Simulation summary

At the DFT (PBEsol) level, ordered AlSb0.5P0.5 (Cm, no. 8) (remark: doubtful: it includes the strain energy of another functional's geometry) shows an alloy formation enthalpy from the F-43m parent compounds AlP and AlSb of 40.11 meV/atom.